At the rev-vdW-DF2 level, isolated Na_ad on Cl:Si(100)-(2×1) (one Si–Cl bond per dimer atom) (remark: the same calculation in r2SCAN+rVV10 missed its lab check on barriers) shows a hopping diffusion barrier E_hop along the lowest-barrier direction of 0.562 eV. At the PBEsol on r²SCAN+rVV10 geometries level, a short-circuited capacitor of tetragonal P4mm PbZr0.5Ti0.5O3(001) with TiN(001) electrodes (16 cation planes thick, ending in (Zr,Ti)O2 below and PbO above, ordered alloy, rock-salt TiN strained to fit the film, abrupt single-domain model, at the bottom electrode) (remark: the same calculation in r2SCAN+rVV10 missed its lab check; the electrode is strained by up to 5.5%; sensitive to spin; a band edge may be pinned at the Fermi level; carriers spilled into the film in r2SCAN+rVV10, so barriers and fields reflect a pinned band edge, not the interface; electrons in the film probably pin an interface's barrier; includes any change in the interface's bonding) shows an n-type Schottky barrier for P away from the electrode relative to P toward it of 0.53 eV. According to ωB97M-V/SMD//B3LYP-D4, HO2⁻-induced Si–O scission in Si(OSiH3)(OH)F-OSiH3 (a cluster mimicking SiO2) in aqueous medium via a pathway that preserves the reagent's O–O bond (with 3 extra explicit water molecules and 1 M etchant, via an associative route) (remark: this method missed its lab check) has a gas-phase electronic term ΔE‡_gas of the Gibbs energy of activation at 25 °C of 33.6 kJ/mol, a continuum solvation contribution to ΔG‡ at 25 °C of 27.1 kJ/mol, a vibrational zero-point term in the activation Gibbs energy at T = 25 °C of -1.5 kJ/mol, a thermal enthalpy term in the activation free energy at 25 °C of -6.0 kJ/mol and an entropy correction (-TΔS) to the Gibbs activation energy at 25 °C of 14.6 kJ/mol. According to r²SCAN ΔSCF on r²SCAN+rVV10 geometries, an O atom (in C9H21O3Ti; bonded to C and Ti; one of 2 alike) of the adsorbed product of the step O-H* + Ti(OiPr)4 → O-Ti(OiPr)3* + iPrOH on hydroxylated (-111) surface of monoclinic HfO2 (2.3 terminal OH/nm², 2.3 bridging OH/nm², 2.3 H2O/nm²) (adsorbate coverage of 0.76 per nm²) (remark: not checked against measurements; the product may have lower forms) has a ΔBE of O 1s with respect to O bonded to C and Ti in isolated gas-phase titanium tetraisopropoxide of -0.57 eV, an initial-state part of the O 1s shift (relative to O bonded to C and Ti in gaseous Ti(OiPr)4) of 0.51 eV and a final-state (screening) part of the O 1s shift (relative to O bonded to C and Ti in gaseous Ti(OiPr)4) of -1.08 eV.